Calculations on scandium substituting for calcium in Ca2Pd6As3 (P31m) (1/6 substitution) with MACE-MPA-0 (machine-learned potential) yield a substitution energy of 0.34 eV.